Simulation summary

compound & space group & system & theory & volume per atom [Å³/atom] \\
\hline
LuSeO3F & #2 & -1% isotropic strain within the (001) plane & r2SCAN & 15 \\
TlAg4Sc5 & #123 & - & PET-OMat-S (machine-learned potential) & 21 \\